DFT results

Compound & Space group & System & Functional & Result & measured \\
\hline
ilmenite-type NaMnCl₃ & - & - & PBEsol & lattice constant a 6.520 Å; unit cell dimension c 18.50 Å & a = 6.591, c = 18.627 Å (ilmenite type, single crystal, single-crystal X-ray diffraction) \\
Cs₄CuAgAs₂ & C2/m, monoclinic & - & MS-PBEl & harmonic mean of the directional hole effective masses 1.347 mₑ; ΔE_mix vs. Cmcm Cs₂AgAs and Cmcm Cs₂CuAs 1.312 meV atom⁻¹ & - \\
ordered Zr₀.₅Ti₀.₅Fe & P4/mmm, tetragonal & (110) facet, 8.5 Å thick layer & HSE06 & density of states within about 0.2 eV of the Fermi energy 0.636 states/eV per atom & - \\
Ti₂Nb₂CN₃ & P4/mmm, tetragonal & (110) facet, 4.3 Å thick layer & SOGGA & density of states within about 0.2 eV of the Fermi energy 0.616 states/eV per atom & - \\